DFT results

Task: estimate the r2SCAN+rVV10 result for Tl(0001) on AlN(11−20) (wurtzite structure).
Answer: interface spacing 2.58 Å

Task: estimate the r2SCAN+rVV10 result for a film of cadmium(0001) on β-silicon nitride-structured silicon nitride (0001).
Answer: interface spacing 2.50 Å

Task: estimate the r2SCAN+rVV10 result for a film of rhodium(001) on lithium fluoride (110).
Answer: interface spacing 2.36 Å

Q: What does r2SCAN+rVV10 give for a film of copper(001) on brookite-structured titanium dioxide (110)?
A: The interface spacing is 1.67 Å.